Compound & Space group & System & Method & Remark & Harmonic mean of the directional hole effective masses [m_0] \\
\hline
Ba$_{2}$ZrPbO$_{6}$ & #123 & +1% biaxial strain in the (110) plane & PBE & doubtful & 1.210 \\
cadmium chloride (CdCl$_{2}$) & #136 & - & GLLB-SC & - & 1.008 \\